{"compound": "CoY6Sb2", "space_group": "No. 189", "method": "r2SCAN", "electronic DOS in a window of about ±0.4 eV centered on the Fermi energy [states/eV per atom]": 1.089}